DFT (PBE) gives a 2D slab of ordered W₀.₅Mo₀.₅Se₂ a computed bandgap of 1.56 eV.
DFT-LDA predicts that cubic ordered K₂Se₀.₂₅S₀.₇₅ (Pm-3m) has a computed bandgap of 1.98 eV.
HSEsol gives trigonal S (sulphur) (P3₂21) a computed bandgap of 2.69 eV. When S (Fddd) is measured, the band gap is 2.5 eV.
DFT (PBEsol) gives trigonal ZnGePAs (P3m1) a computed bandgap of 0.00 eV.